First-principles data

1. amorphous SiO2 with a free OH density of 1.4 nm⁻², etch step (*O)SiF3 + HF(g) + H2O(g) → *OH + H2O(g) + SiF4(g) (HF breaking the last Si-O back bond, with H2O as the proton's relay; once the site has reacted with 2 HF), four-coordinate Si site, Si-F = 1.56/1.57/1.58 Å and Si-O = 1.59 Å in the initial state, 1.59 Å bond dissociates, 1.45 nm² periodic cell: r2SCAN+rVV10 (remark: one patch of a glass that a learned potential made; one site of one small amorphous model; the surface is metastable, as it has a lower form) length of the new O-H bond in the product 0.97 Å